Calculated properties

PBEsol, for the best-conducting or the mean polarisation gives RbBa<sub>2</sub>Si<sub>2</sub>Cl (Cmmm) (wavelength: 633, thickness: 10) a photon energy at which transitions between bands give an ε2 of 1 for the best-conducting or the mean polarisation of 0.42 eV.
r²SCAN+rVV10, for the best-conducting or the mean polarisation predicts that AcTeSe (Immm) has a photon energy at which transitions between bands give an ε2 of 1 for the best-conducting or the mean polarisation of 0.42 eV and an energy of the lowest plasmon for the best-conducting or the mean polarisation of 2.26 eV.
r²SCAN, for the best-conducting or the mean polarisation gives Ba<sub>2</sub>PdO<sub>4</sub> (I4/mmm) a photon energy at which transitions between bands give an ε2 of 1 for the best-conducting or the mean polarisation of 0.42 eV.
r²SCAN, for the best-conducting or the mean polarisation predicts that TlBa<sub>2</sub>TeO<sub>6</sub> (C2/m) has a photon energy at which transitions between bands give an ε2 of 1 for the best-conducting or the mean polarisation of 1.99 eV and an energy of the lowest plasmon for the best-conducting or the mean polarisation of 1.23 eV.
r²SCAN, for the best-conducting or the mean polarisation predicts that Li2CdSb (Fm-3m) has a photon energy at which transitions between bands give an ε2 of 1 for the best-conducting or the mean polarisation of 1.24 eV and an energy of the lowest plasmon for the best-conducting or the mean polarisation of 1.37 eV.
r²SCAN, for the best-conducting or the mean polarisation gives Ta<sub>2</sub>N<sub>3</sub> (P-4m2) a photon energy at which transitions between bands give an ε2 of 1 for the best-conducting or the mean polarisation of 1.52 eV and an energy of the lowest plasmon for the best-conducting or the mean polarisation of 1.32 eV.
r²SCAN+rVV10, for the best-conducting or the mean polarisation predicts that tetragonal YC<sub>2</sub> has a photon energy at which transitions between bands give an ε2 of 1 for the best-conducting or the mean polarisation of 4.03 eV and an energy of the lowest plasmon for the best-conducting or the mean polarisation of 3.38 eV.
r²SCAN, for the best-conducting or the mean polarisation predicts that SrGaN (P4/nmm) has a photon energy at which transitions between bands give an ε2 of 1 for the best-conducting or the mean polarisation of 0.76 eV and an energy of the lowest plasmon for the best-conducting or the mean polarisation of 0.77 eV.
r²SCAN, for the best-conducting or the mean polarisation gives C15 Laves phase BaPd<sub>2</sub> (Fd-3m) a photon energy at which transitions between bands give an ε2 of 1 for the best-conducting or the mean polarisation of 0.31 eV and an energy of the lowest plasmon for the best-conducting or the mean polarisation of 8.06 eV.
r²SCAN, for the best-conducting or the mean polarisation predicts that Nb<sub>4</sub>N<sub>5</sub> (I4/m) has a photon energy at which transitions between bands give an ε2 of 1 for the best-conducting or the mean polarisation of 0.62 eV and an energy of the lowest plasmon for the best-conducting or the mean polarisation of 15.50 eV.
r²SCAN+rVV10, for the best-conducting or the mean polarisation predicts that Ca<sub>2</sub>HgN (P6<sub>3</sub>/mmc) has a photon energy at which transitions between bands give an ε2 of 1 for the best-conducting or the mean polarisation of 0.60 eV.
r²SCAN+rVV10, for the best-conducting or the mean polarisation predicts that Na<sub>2</sub>LuO<sub>2</sub> (R-3m) has a photon energy at which transitions between bands give an ε2 of 1 for the best-conducting or the mean polarisation of 5.49 eV and an energy of the lowest plasmon for the best-conducting or the mean polarisation of 2.26 eV.